{"compound": "amorphous In-Ga oxide (In:Ga = 2:1)", "system": "Ga atom (bonded to 4 O; 3.99 Å from the defect) at interstitial H (charge -1; as H on metal; nearest metals Ga at 1.7 Å, In at 1.9 Å, In at 2.9 Å, In at 3.2 Å and Ga at 3.6 Å)", "method": "HSE06 on r2SCAN geometries", "remark": "such values missed their lab check; a learned potential made the glass; usually not the lowest form at this charge", "quadrupole coupling C_Q of ⁷¹Ga [MHz]": 13.7}